{"compound": "V7Rh", "space_group": "I4/mmm", "system": "(100) surface, 10.4 Å film", "method": "r²SCAN+SOC", "work function [eV]": 4.72}
{"compound": "Ce2GeBr2", "space_group": "#164", "method": "HSE06+D3(BJ)", "maximum local spin moment [μ_B]": 0.979}